Calculations on the Sc2Co3Ga(10-10) surface (P63/mmc, No. 194) (slab thickness = 12.9 Å) with DFT (PBEsol) yield a net magnetization of 0.12 μB per atom. Calculations on a neutral vacant indium site in InAsO4 (I41/amd, No. 141) (36-atom host supercell) with mTASK (remark: doubtful) yield a cell spin magnetic moment of 3 μB.